[r2SCAN+D4] Ga4GeSiS4 (space group No. 160): ρ_calc = 3.88 g/cm³
[r²SCAN] β-CaB4O7: ρ_calc = 3.35 g/cm³, signed distance to the hull of all other phases (positive above) = 6 meV per atom, energy of cohesion = 6.69 eV/atom
[r2SCAN+rVV10] LiLaGe2 (space group Pnma): ρ_calc = 5.66 g/cm³, signed distance to the hull of all other phases (positive above) = -66 meV per atom, energy of cohesion = 4.29 eV/atom, DOS at E_F = 0.23 per eV per atom
[r2SCAN+rVV10] Tl2PtTiSe4 (space group I4/mcm): ρ_calc = 7.81 g/cm³, signed distance to the hull of all other phases (positive above) = 52 meV per atom, energy of cohesion = 4.06 eV/atom
[rev-vdW-DF2] TiGePo (space group P4/nmm): ρ_calc = 8.13 g/cm³, signed distance to the hull of all other phases (positive above) = 8 meV per atom, DOS at E_F = 0.34 per eV per atom
[r2SCAN+rVV10] NaSbBr4 (space group No. 52): ρ_calc = 4.07 g/cm³, signed distance to the hull of all other phases (positive above) = 34 meV per atom, energy of cohesion = 2.65 eV/atom
[GGA-PBEsol] Tb2PbC (space group No. 194): ρ_calc = 9.87 g/cm³, DOS at E_F = 0.52 per eV per atom
[r²SCAN] TlAgHfTe3 (space group No. 63): ρ_calc = 8.11 g/cm³, signed distance to the hull of all other phases (positive above) = 42 meV per atom, energy of cohesion = 3.62 eV/atom
[r2SCAN+rVV10] K3TaSe4 (space group No. 62): ρ_calc = 4.00 g/cm³, signed distance to the hull of all other phases (positive above) = -157 meV per atom, energy of cohesion = 4.06 eV/atom
[GGA-PBEsol] PtTiO4 (space group I41md): ρ_calc = 8.00 g/cm³
[r²SCAN] SrZrN2 (space group No. 123): ρ_calc = 5.08 g/cm³, signed distance to the hull of all other phases (positive above) = 620 meV per atom, energy of cohesion = 5.21 eV/atom, DOS at E_F = 0.44 per eV per atom
[r²SCAN] RbBaLaTi3O9 (space group No. 31): ρ_calc = 5.73 g/cm³, signed distance to the hull of all other phases (positive above) = 20 meV per atom, energy of cohesion = 6.41 eV/atom
[r2SCAN+rVV10] Ga2CrS4 (space group No. 12): ρ_calc = 3.77 g/cm³, signed distance to the hull of all other phases (positive above) = 62 meV per atom, energy of cohesion = 4.00 eV/atom; vs measured: Ga2CrS4 (spinel, Fd-3m): density 4.31 g/cm³ (X-ray density)
[r²SCAN] KPH2 (space group No. 44): ρ_calc = 1.47 g/cm³, energy of cohesion = 2.58 eV/atom
[r2SCAN+rVV10] FeAuSe2 (space group No. 122): ρ_calc = 7.37 g/cm³, energy of cohesion = 3.68 eV/atom
[r²SCAN] KBr2Cl (space group No. 129): ρ_calc = 2.68 g/cm³, signed distance to the hull of all other phases (positive above) = 7 meV per atom, energy of cohesion = 2.32 eV/atom